DFT results

Calculations on ordered Sc0.6Ga0.4N (#119) (-3.6% biaxial strain in the (001) plane, other dimensions held) with r2SCAN yield an average nearest-neighbour interatomic distance of 1.990 Å, a minimum distance from N to its nearest neighbors of 1.933 Å and a maximum first-shell bond length around nitrogen of 2.051 Å.

Calculations on brookite TiO2 (Pbca) (+2.25% shear strain between [010] and [001]) with r2SCAN yield an average nearest-neighbour interatomic distance of 1.889 Å, a minimum distance from O to its nearest neighbors of 1.870 Å and a maximum first-shell bond length around oxygen of 2.087 Å.

Calculations on Sc4Fe (I4/m) (+3% uniaxial strain along [001], other dimensions held) with r2SCAN yield an average nearest-neighbour interatomic distance of 2.716 Å, a minimum distance from Fe to its nearest neighbors of 2.716 Å and a maximum first-shell bond length around iron of 2.716 Å.

With HSE06, we obtain for a free-standing 2D crystal of HfZrTi2Se8 (+1% uniaxial strain in its plane, at right angles to a shortest lattice vector, other dimensions held) an average nearest-neighbour interatomic distance of 2.587 Å, a thickness between the outermost atoms of 3.091 Å, a minimum distance from Ti to its nearest neighbors of 2.571 Å and a maximum first-shell bond length around titanium of 2.575 Å.

With r2SCAN, we obtain for Ca3Fe2PbO9 (#164) (on the lattice of Ba3Fe2PbO9) an average nearest-neighbour interatomic distance of 2.066 Å and an average nearest-neighbor distance at the 12-coordinate Ca site of 2.839 Å.

Calculations on wurtz-kesterite Ag2FeSiS4 (spins up-down-up-down) with PBEsol yield an average nearest-neighbour interatomic distance of 2.244 Å.

Calculations on Zr2IrCo (#166) (on the lattice of Ti2IrCo) with PBEsol yield an average nearest-neighbour interatomic distance of 2.617 Å and an average nearest-neighbor distance at the 8-coordinate Zr site of 2.618 Å.

Calculations on TiZrSnS6 (#146) (on the lattice of TiVSnS6) with r2SCAN+rVV10 yield an average nearest-neighbour interatomic distance of 2.452 Å and an average nearest-neighbor distance at the 6-coordinate Zr site of 2.543 Å.

With r2SCAN, we obtain for CsPbI3 (#63) (on the lattice of TlPbI3) an average nearest-neighbour interatomic distance of 3.280 Å and an average nearest-neighbor distance at the 8-coordinate Cs site of 3.785 Å.

With PBEsol, we obtain for FePtB2 (#38) (on the lattice of FeCoB2) an average nearest-neighbour interatomic distance of 1.912 Å and an average nearest-neighbor distance at the 7-coordinate Pt site of 2.132 Å.

With r2SCAN, we obtain for Ru6CoAu (#200) (on the lattice of Ru6CoCu) an average nearest-neighbour interatomic distance of 2.399 Å and an average nearest-neighbor distance at the 12-coordinate Au site of 2.666 Å.

Calculations on Cr3Se4 (#2) (+3% biaxial strain in the (001) plane, other dimensions held) with PBEsol yield an average nearest-neighbour interatomic distance of 2.506 Å, a minimum distance from Cr to its nearest neighbors of 2.474 Å and a maximum first-shell bond length around chromium of 2.642 Å.